Calculated properties

(010)-oriented Ir₂Se₃ surface [Pbcn, No. 60], t_film = 9.5 Å by DFT (PBEsol) => E_vac − EF 5.08 eV
W₂Se₃Te [P3m1, No. 156], Nb_W (next to 6 Se), 1 out of 8 by SevenNet-l3i5 (machine-learned potential) (remark: doubtful: it includes the strain energy of another functional's geometry) => substitution energy E_sub -0.74 eV